First-principles data

SiH3(NMe2) adsorbed on hydroxylated monoclinic ZrO2(-111), with 2.3 terminal OH, 2.3 bridging OH and 2.3 H2O per nm² (molecularly adsorbed at 0.75 per nm²) was studied in r²SCAN+rVV10, where its total Bader charge summed over the adsorbate atoms, net of nuclear charge equals 0.26 e and its VL shift upon adsorption equals -0.16 eV.

the product-side complex on the gas-phase ligand-exchange pathway from WOF4 + TiCl4 to WOClF3 + TiCl3F (singlet spin state) was studied in r²SCAN-D4//ωB97X-D3(BJ) (remark: not checked against measurements), where its enthalpy relative to the separated reactants at 298 K equals -36.0 kJ/mol.

Within r²SCAN+rVV10, the ligand transfer F* + Ga(CH3)3 → CH3* + GaF(CH3)2, which hands CH3 to a top Si atom (originally bonded to 3 O and 1 F) on amorphous SiO2 with 4.1 F/nm² (in-plane supercell area: 1.45 nm2) (remark: not checked against measurements; one patch of a glass that a learned potential made; the surface is metastable, as it has a lower form) is found to have an E_ads before reaction (negative = bound) of -0.62 eV, a reaction energy from the separated reactants to the separated products of 0.06 eV, an energy of the adsorbed products relative to the separated reactants, before desorption of -0.54 eV and an E_des of the gaseous product of 0.61 eV.

Within HISS, an O vacancy with added 2 H near the interface of monoclinic HfO2(001) on amorphous SiO2 (0.2 Å into the monoclinic HfO2 from interface 1) (remark: one site in one model; includes a wider rearrangement of the stack; not checked against measurements) is found to have an E_B (positive = exothermic binding) from 2 atomic H, same charge +1 on both sides of the reaction of 5.30 eV.

the homogeneous gas reaction SiCl(CH3)3 + SiHCl → CH3Si(CH3)2SiHCl2 (bond insertion) was studied in PW6B95-D3(BJ)//ωB97X-D3(BJ), where its ΔH_rxn at 298 K equals -174.2 kJ/mol.

Within r²SCAN + harmonic transition-state theory, migration of the boron interstitial in hafnium monocarbide (HfC) [Fm-3m] (in 1 bar B2H6 + 1 bar H2, dilute limit assumed, compound phases excluded) (remark: not checked against measurements) is found to have a log₁₀ of the permeability Φ (atoms m⁻¹ s⁻¹) at 100 °C of -20.1, a log₁₀ of the permeability Φ (atoms m⁻¹ s⁻¹) at 400 °C of 1.2 and a log₁₀ of the permeability Φ (atoms m⁻¹ s⁻¹) at 800 °C of 11.1.

Within r²SCAN-D4/SMD//B3LYP-D4, the aqueous-phase reaction of HF plus HCl with the low-k SiCOH model cluster Si(OSiH3)(CH3)2–OSiH3 that breaks the Si–O bond (associative reaction path, 1 M etchant as a preformed complex, 3 added explicit waters) (remark: this method missed its lab check; the change with temperature is unreliable) is found to have a decadic logarithm of the Eyring–Polanyi rate per bond in s⁻¹ at 80 °C with the pre-formed etchant complex at 1 mol dm⁻³ of -0.2.

An In atom (neighbours O at 2.09, 2.13, 2.18 and 2.24 Å; H at 1.79 Å; nearest metal Ga at 2.99 Å; 1.79 Å from the defect) at an O vacancy holding two H (charge 0; as two H on metals; the missing O was bonded to 2 In, 1 Ga and 1 Zn; nearest metals In at 2.0 Å, Ga at 2.3 Å, Zn at 2.6 Å, In at 2.6 Å and Zn at 3.5 Å) in reduced-density amorphous InGaZnO4 (ρ = 4.75 g cm⁻³) was studied in DFT-r2SCAN (remark: not checked against measurements; a learned potential made the glass; includes a lasting rearrangement of the glass; with the core hole its sign may differ), where its initial-state chemical shift of the In 1s binding energy from its mean in the defect-free film equals 0.49 eV and its initial-state In 1s core-level binding energy shift relative to the same atom in the defect-free structure equals 0.14 eV.

an individual Sn atom on an uncovered GaN(10-10) substrate was studied in r²SCAN+rVV10, where its minimum adatom–N distance in the ground-state adsorption geometry equals 2.18 Å, its h_ad at the global-minimum site (zero at the clean surface's outermost atom) equals 1.93 Å, its Bader partial charge at the energetically preferred site equals 0.61 e and its absolute value of the Hirshfeld-projected spin moment on the adatom, most stable site equals 0.00 μ_B.

Within optB86b-vdW, a bilayer of α-In2Se3-type In2S3 (fourfold side up) on α-In2Se3-type In2S3 (fourfold side down) sliding from AbBcA BcAaB to AbBcA CaBbC stacking (sites labeled bottom to top, uppercase for anions and lowercase for cations) (remark: not checked against measurements) is found to have a peak interlayer shear stress (out of AbBcA BcAaB stacking) of 411 MPa.

An Al atom (bonded to 3 H and N, and to 3 Cu of the surface) of intact adsorbed AlH3(NMe3) on adsorbate-free Cu(111) (areal coverage of 1.14 per square nanometer) was studied in r²SCAN ΔSCF on r²SCAN+rVV10 geometries (remark: not checked against measurements; at best metastable, as a reacted form is lower), where its core-level Al 2p3/2 binding-energy shift (relative to Al bonded to 3 H and N in gaseous AlH3(NMe3), after adding the adsorbate-free surface's work function) equals -0.32 eV, its initial-state part of the Al 2p3/2 shift (relative to Al bonded to 3 H and N in gaseous AlH3(NMe3), after adding the adsorbate-free surface's work function) equals 2.54 eV and its final-state (screening) part of the Al 2p3/2 shift (relative to Al bonded to 3 H and N in gaseous AlH3(NMe3), after adding the adsorbate-free surface's work function) equals -2.86 eV.

Within rev-vdW-DF2, an ordered monolayer of the carboxylic acid C8H8O2 (R-COOH → RCOO* + ½ H2, R = benzyl) on bare Co(0001) substrate (remark: not checked against measurements; a small difference, which magnifies errors) is found to have a differential reaction energy per molecule from 3.17 to 3.81 molecules/nm² (negative = favorable) of -1.8 eV and a differential reaction energy per molecule from 3.81 to 4.76 molecules/nm² (negative = favorable) of -1.0 eV.

the reaction Ti(N(CH3)2)3Cp(g) + 33/8 SiH2Cl2(g) → TiSi(s) + 2 SiHCl3(g) + 3 CH3NCH2(g) + 9/8 SiCl2(g) + 5/2 C2H4(g) + 17/8 H2(g) was studied in ωB97M(2) with measured sublimation enthalpies and rev-vdW-DF2's formation energy of the solid (remark: the same calculation in ωB97M-V missed its lab check), where its ΔH_r at 298 K equals 5.29 eV.

Within DFT-PBEsol, the band of the antisymmetric deformation of CH3 bonded to C (4 modes per cell) at the reacting site after the step ZnEt* → Zn* + Et* (earlier: ZnEt2 dissociates at its bond to Et) on adsorbate-free Ru(0001) (slab model with a cell area of 1.0 nm²) (remark: such values missed their lab check in r2SCAN+rVV10; the product may have lower forms) is found to have an intensity-weighted harmonic frequency ΣI_iω_i/ΣI_i of 1392 cm-1.

N,H-codoped polar orthorhombic HfO2 (Pca2_1) with N on 3.12% and H on 3.12% of the anion sites (stress-free Hf32O60N2H2 supercell, uniform polarization switching through the Pbcm phase, oxygen passing through the cation planes) was studied in DFT-r2SCAN (remark: not checked against measurements), where its ferroelectric switching barrier equals 172.7 meV per formula unit, its E_reversed − E_initial (dopants fixed in place) equals 14.6 meV per formula unit and its half the switched polarization along c equals 67.6 μC/cm².

Within LAK on r²SCAN geometries, an O atom (bonded to 2 In and 2 Zn; 2.63 Å from the defect) at an O vacancy (charge +2; the missing O was bonded to 4 Zn; nearest metals Zn at 2.0 Å, Zn at 2.1 Å, Zn at 2.3 Å, Zn at 2.5 Å and Zn at 3.5 Å) in amorphous In-Zn oxide (In:Zn = 1:2) (remark: such values missed their lab check; a learned potential made the glass; includes a lasting rearrangement of the glass) is found to have a ¹⁷O quadrupole coupling C_Q (eQV_zz/h) of -1.79 MHz.

The reaction HCl(g) → Cl(surface) + 1/2 H2(g) on rhodium (111) surface, bare before adsorption, with 4.0 × 10¹⁴ Cl atoms/cm² adsorbed (in-plane supercell area: 0.75 nm2) was studied in RPBE//r²SCAN+rVV10 (remark: r2SCAN+rVV10 missed its lab check; r2SCAN+rVV10's magnetism here may be an artefact), where its avg. reaction energy, zero to current coverage equals -0.71 eV.

Within DFT-HSE06, gallium at the aluminum position paired with titanium at the aluminum position (GaAl–TiAl) in aluminium nitride (AlN) (charge 0, spin 1/2, about C1 symmetry, nucleus: Ga with 4 N at 1.93 to 1.96 Å, part of the defect, 3.19 Å from the atom with the most spin) (remark: the isotropic part lacks core polarization) is found to have an isotropic hf interaction constant a of ⁶⁹Ga of 55.9 MHz and a dipolar hyperfine coupling T(⁶⁹Ga) (A∥ = A_iso + 2T) of 3.06 MHz.

Within ωB97M-V//ωB97X-D3(BJ), the gas-phase dissociation Mg(EtCp)F → Mg(EtCp) + F (remark: not checked against measurements) is found to have a ΔE_diss(0 K) of 6.15 eV.

N on P's site next to interstitial H in zinc-blende GaP [F-43m] (charge -1, C2v symmetry, local vibrational mode: the 4th highest of 6) was studied in DFT-r2SCAN (remark: the cell may be too small), where its ν_harm equals 539 cm-1 and its harmonic LVM frequency (defect nitrogen as ¹⁵N instead of ¹⁴N) equals 522 cm-1.

Tin at the sulfur position (SnS) in rocksalt lead sulphide was studied in r²SCAN+rVV10 (remark: this charge state isn't settled), where its Bader charge of the Sn atom in charge state 0 equals -0.30 e.

Within DFT-r2SCAN, an added F atom (bonded to 1 Al at 1.91 Å and 1 Ta at 2.21 Å with an angle of 173°; 2.1 Å into the amorphous Al2O3 from the electrode's outer plane) at F on O's site (2.1 Å into the amorphous Al2O3 from the electrode's outer plane) in a stack of TaN(001)–amorphous Al2O3–TaN(001) junction with O added at an areal density of 4.8 nm⁻² (remark: one small model of the interface; the stack has a lower, rebuilt form) is found to have a F Bader charge (ground state) of -0.89 e and a number of electrons gained by the core-ionized atom in bands within ~1 eV of E_F of 0.00.

A surface O atom (bonded to 3 Hf, and to Si of the adsorbate; 1.0 Å below the adsorbate-free surface's top heavy atom) beside reacted SiBr4 (split into Br3Si (on Hf and O) and Br (on Hf)) on hydroxylated monoclinic HfO2(-111), with 2.3 terminal OH and 2.3 bridging OH per nm² (coverage 0.76 per nm²) was studied in r²SCAN+rVV10 (remark: other products may be lower), where its length of the shortest oxygen–hafnium bond equals 2.31 Å, its longest O–Hf bond length equals 2.40 Å and its oxygen–silicon bond distance to the adsorbate equals 1.75 Å.

Within harmonic transition-state theory on optB88-vdW//rev-vdW-DF2, the reaction TiCpNCl3* → TiCpCl3* + N* on N/Ti-terminated TiN(100) (remark: the same calculation in rev-vdW-DF2 missed its lab check on barriers; no saddle was found on the path) is found to have a log10(k_f/s⁻¹) at 200 °C of -15.9, a log10(k_f/s⁻¹) at 300 °C of -10.8 and a log10(k_f/s⁻¹) at 400 °C of -7.1.